Cs2ZnF5 (P4/mmm), neutral interstitial H atom, cell size N_atoms = 32 / r2SCAN+SOC (remark: doubtful: the average over energy may be far from the value at the Fermi level itself, and can even change the other way) / density of states within about 0.4 eV of the Fermi level: 0.469 states/eV per atom
(101)-oriented theta-Al2Cu surface, film 5.6 angstroms in thickness / r²SCAN / work function: 4.5 eV
AgH2SO5 (P-1), neutral Ag vacancy defect (site 1 of 2), cell size N_atoms = 36 / r²SCAN / net spin moment of the cell: 1 μB / largest spin moment on one atom: 0.463 μB
Y2IrSi2 (C2/m) / HISS / density of states within about 0.2 eV of the Fermi level: 0.480 states/eV per atom
Al3PO7 (R3m), neutral H interstitial, 33-atom cell, from the pure elements / SevenNet-l3i5 (machine-learned potential) / formation energy: 1.9 eV
(010)-oriented SrRh2B2 surface (Fddd), film 7.0 angstroms in thickness / HSE / calculated band gap: 0.0 eV
(001)-oriented NaGaAs surface (C2/m), film 14.2 angstroms in thickness / HSE / mean distance to the nearest neighbour: 2.662 Å / distance between the film's outermost nuclei: 11.82 Å / shortest distance between two atoms: 2.526 Å
Zr2PtPdAl2 (P-6m2), neutral Al-on-Zr antisite, cell size N_atoms = 36 / HSE12 / density of states within about 0.4 eV of the Fermi level: 0.415 states/eV per atom
Ag5PdAl9 (R3) / optB88-vdW (remark: doubtful: it includes the strain energy of another functional's geometry) / formation energy: -0.1 eV per atom
(010)-oriented Cu3Nb2O8 surface (P-1), film 9.6 angstroms in thickness / r²SCAN (remark: not the ground state) / surface energy: 2.4 J/m²
Cd8SeSTe6 (Pm) / GGA-PBEsol / density: 5.782 g/cm³ / mean distance to the nearest neighbour: 2.707 Å / lattice constant a: 7.762 Å / lattice constant b: 4.491 Å / lattice constant c: 14.87 Å / β of the conventional cell: 100.1 °
YScTe4 (C2/c) / GGA-PBEsol / formation energy: -1.1 eV per atom
NaMgSb (P4/nmm) / HSE / calculated widest gap near the Fermi level: 1.592 eV / calculated gap between filled and empty levels: 1.592 eV
ordered Ba0.75Sr0.25 (P-6m2), Cs-on-Ba substitution (next to 12 Ba), on 1 of 27 sublattice sites / WC (remark: doubtful: it includes the strain energy of another functional's geometry) / substitution energy: 0.4 eV
HfCoGe (Pnma), (100) surface, 9.6 Å film / r²SCAN / work function: 4.8 eV
(100)-oriented In2S3 surface (Imm2), film 11.8 angstroms in thickness / HSE / electron affinity: 4.3 eV
In4Al2PAs5 (P3m1), neutral Al-on-As antisite (site 5 of 5), 36-atom supercell, elemental reference states / MACE-MPA-0 (machine-learned potential) / formation energy: 1.9 eV
(11-20)-oriented Ni3N surface (P6322), film 6.8 angstroms in thickness / r2SCAN+rVV10 (remark: doubtful: it includes the strain energy of another functional's geometry) / surface energy: 2.3 J/m²
BaY2S3 (P-3m1), Ta-on-Y substitution, on 1 of 8 sublattice sites / GGA-PBEsol / substitution energy: 4.0 eV
Ni7RhPd2 (C2) / HSE / density of states within about 0.4 eV of the Fermi level: 0.348 states/eV per atom / spin polarisation near the Fermi level: -32.29 % / largest spin moment on one atom: 1.205 μB
HfZr2ZnO (Cmc21) / MACE-MPA-0 (machine-learned potential) / shear modulus (Hill average): 64.27 GPa / Young's modulus (Hill average): 169.1 GPa / highest zone-centre vibration of the computed cell: 363.7 cm⁻¹ / energy of mixing from Zr3ZnO and Hf3ZnO in the Cmcm structure: -6.752 meV/atom / Poisson's ratio (Hill average): 0.315 / longitudinal speed of sound in a polycrystal: 5.231 km/s
(100)-oriented RbCrI3 surface (C2/m), film 6.8 angstroms in thickness / r²SCAN (remark: doubtful: the cell's symmetry or starting geometry may have kept it from a lower structure) / calculated band gap: 0.0 eV
Y6LiCu11Sn3Ge9 (P2) / r²SCAN / lattice constant a: 5.826 Å / lattice constant b: 10.40 Å / lattice constant c: 9.211 Å
(110)-oriented AuInSn surface (F-43m), film 4.7 angstroms in thickness / HSEsol+SOC (remark: doubtful) / density of states within about 0.2 eV of the Fermi level: 0.482 states/eV per atom
ordered SrYAuSe1.5S1.5 (Pm) / PET-OMAD-S (machine-learned potential) / shear modulus (Hill average): 26.19 GPa / Young's modulus (Hill average): 66.97 GPa / highest zone-centre vibration of the computed cell: 261.9 cm⁻¹ / Poisson's ratio (Hill average): 0.278 / longitudinal speed of sound in a polycrystal: 3.720 km/s / transverse speed of sound in a polycrystal: 2.062 km/s
Ir3Fe2Ni2 (Cmcm) / r²SCAN / magnetic moment: 1.1 μB per atom
VCr4Mo2 (C2/m) / r²SCAN / volume: 13 Å³ per atom
(010)-oriented InBi surface (Pmmn), film 8.5 angstroms in thickness / r²SCAN (remark: doubtful) / work function: 4.4 eV
SrPbBaBN3 (I4/mmm) / WC (remark: doubtful: the cell and its end members may not have kept one structure) / energy of mixing from Sr2BaBN3 and Pb2BaBN3 in the P4/mmm structure: -31.97 meV/atom
(10-10)-oriented Ca2RhAl3 surface (P63/mmc), film 4.8 angstroms in thickness / HSE (remark: doubtful: it includes the strain energy of another functional's geometry) / surface energy: 1.0 J/m²
MgRh2NiN (P4/mmm), neutral Ni vacancy, 30-atom cell / PBEsol+DMFT / largest lasting moment of a d shell in the paramagnet: 0.130 μB / largest instantaneous moment of a d shell: 1.207 μB
ordered MoAs0.75P0.25 (Pm), neutral As self-interstitial, 32-atom supercell, elemental reference states / GGA-PBEsol / formation energy: 3.8 eV